First-principles data

Calculations on substitutional N on the S site (N_S) in tungstenite (tungsten disulfide) (No. 194) (2H polytype, at the measured lattice, charge -1, atom: S with 3 W at 2.41 to 2.42 Å and 1 N at 2.76 Å, 2.8 Å from the defect) with PBEsol ΔSCF on r2SCAN geometries (remark: such values missed their lab check, which had only other elements) yield a S 2p core-level shift (CLS) referenced to the ideal bulk crystal of -0.61 eV.